{"formula": "RbAgF₆", "sg": "No. 166", "xc": "optB88-vdW", "ΔHf [eV/atom]": -1.5}
{"formula": "KAt", "sg": "P63/mmc", "xc": "MS-B86bl", "ΔHf [eV/atom]": -1.6}
{"formula": "Fe₃Pt", "sg": "No. 10", "xc": "PBEsol", "ΔHf [eV/atom]": 0.0}
{"formula": "Ba₂IrPtSe₆", "sg": "No. 225", "xc": "LAK", "ΔHf [eV/atom]": -0.7}